titanium mononitride (TiN) (No. 225), (100) cleavage through a layer of substitutional Si on N sites, Si at 2.79 atoms per nm² = 1 per 4 primitive cells of the plane, no net charge, fracture between atomic planes spaced 2.12 Å, Ti+N-terminated on both sides by DFT (r2SCAN) (remark: not checked against measurements) → change in the relaxed work of separation per Si atom (its segregation energy from the crystal to the new surface, negative if it embrittles) -4.35 eV, relative change in the relaxed work of separation (from the pure crystal's) -65.7 %, relaxed work of separation (both faces together) 1.013 J/m²